## TiS in P6$_{3}$/mmc, substitutional selenium on the sulfur site, 12.5% Se
PBEsol+DMFT results
largest lasting moment of a d shell in the paramagnet: 0.236 μB
largest instantaneous moment of a d shell: 1.629 μB

## Bi$_{2}$CdBa$_{2}$ in Cmc2$_{1}$
HSEsol results
theoretical smallest direct gap: 0.417 eV
hole mass (harmonic mean over directions): 0.157 m_e

## Al$_{3}$Cu$_{7}$(110) surface in C2/m, 14.3 Å film
LDA results
remark: doubtful: the cells may differ in a second way, such as a distortion that only some of them made, so their differences needn't come from the stated change
work function: 4.88 eV

## Al$_{2}$PdCaGe in Fmm2
LDA results
density of states within about 0.4 eV of the Fermi level: 0.261 states/eV per atom

## CaSr$_{5}$SSe$_{3}$Te$_{2}$ in Cm
PBEsol results
volume: 30.6 Å³ per atom

## Al$_{2}$Cu$_{4}$HfSr in P-6m2
r2SCAN results
lattice constant a: 4.257 Å
lattice constant c: 9.017 Å

## InPdMg$_{3}$, (001) slab, about 9 Å thick (on the ordered crystal's own axes), with Sn for the outermost In
PBEsol results
remark: doubtful
density of states within about 0.2 eV of the Fermi level: 0.297 states/eV per atom

## ZnMn2Te4 in I41/amd, Al substituting for Zn, 1 in 4
r2SCAN results
lattice constant a: 8.153 Å
lattice constant c: 11.65 Å
mean distance from the doped site to its 4 nearest neighbours: 2.638 Å
change in volume per atom: 0.928 %